DFT results

Within GAM, Zr10Ga3Bi3 (P-62m) is found to have a density of states within about 0.4 eV of the Fermi level of 0.671 states/eV per atom.
N substituting for O in GdSnO (P4/nmm) (1 in 8) was studied in PBEsol+D3(BJ)+U+SOC, where its density of states within about 0.4 eV of the Fermi level equals 0.278 states/eV per atom, its net spin moment of the cell equals 55.66 μB, its largest spin moment on one atom equals 6.817 μB and its largest orbital moment on one atom, in size equals 0.008 μB.
SrCu2As2 (P4/nmm) was studied in HSE12s, where its density of states within about 0.2 eV of the Fermi level equals 0.285 states/eV per atom.
SrPdAg (Imma) was studied in DFT-r2SCAN, where its density of states within about 0.4 eV of the Fermi level equals 0.323 states/eV per atom, its shear modulus (Hill average) equals 26.73 GPa, its Young's modulus (Hill average) equals 71.18 GPa, its Poisson's ratio (Hill average) equals 0.332, its longitudinal speed of sound in a polycrystal equals 3.717 km/s and its transverse speed of sound in a polycrystal equals 1.866 km/s.
Within DFT-PBEsol, a neutral Nb vacancy in LaNb2Al4 (I4/mmm) (28-atom cell, from the pure elements) is found to have a formation energy of 2.5 eV.
Within DFT-HSE06, ordered Ag2ZnSn0.5Si0.5O4 (P1) is found to have an energy of mixing from Ag2ZnSiO4 and Ag2ZnSnO4 in the Pc structure of 7.935 meV/atom.
In substituting for Ta in LaTaO4 (Cmc21) (1 in 4) was studied in DFT-HSE06, where its substitution energy equals 9.7 eV.
Within DFT-r2SCAN, an Au substitutional on Ni (6-fold site) in ZrNiAl (P-62m) (x_Au = 16.7%) is found to have a density of states within about 0.4 eV of the Fermi level of 0.617 states/eV per atom.
A (100)-oriented surface of ordered Hf0.5Ti0.5B2 (I-4m2) (film thickness 9.5 Å) was studied in SevenNet-0+D3(BJ) (machine-learned potential), where its surface energy equals 3.8 J/m2.
Within SevenNet-l3i5 (machine-learned potential), PdNi4 (I4/m) is found to have a lowest optical phonon at the zone centre (negative if imaginary) of 150.8 cm⁻¹.
Cu2HgSiS2Se2 (Fmm2) was studied in DFT-PBEsol, where its hole mass (harmonic mean over directions) equals 0.409 m_e, its shear modulus (Hill average) equals 26.92 GPa, its Young's modulus (Hill average) equals 72.17 GPa, its Poisson's ratio (Hill average) equals 0.341 and its longitudinal speed of sound in a polycrystal equals 4.348 km/s.
Within DFT-r2SCAN, a (100)-oriented surface of ordered In0.2Ga0.8P0.8Sb0.2 (Imm2) (film thickness 7.9 Å) is found to have an ionization energy of 5.3 eV.
Within PET-MAD-S 1.6 (machine-learned potential), Hf5ZrSi3 (Amm2) is found to have a formation energy of -0.7 eV/atom.
Within SevenNet-0 (machine-learned potential), a Te substitutional on Se (site 3 of 4) in 4H-NbSe2 (P-6m2) (1-in-24 replacement) (remark: doubtful: it includes the strain energy of another functional's geometry) is found to have a substitution energy of 0.3 eV.
Within N12, an Al substitutional on Co in Ti3NbRu3Co (Amm2) (1-in-4 replacement) is found to have a density of states within about 0.4 eV of the Fermi level of 0.708 states/eV per atom, a spin polarisation near the Fermi level of 4.83 %, a net spin moment of the cell of 4.354 μB and a largest spin moment on one atom of 1.181 μB.
Within BEEF-vdW, Pd2NiTe6 (P-31m) is found to have a formation energy of -0.2 eV/atom.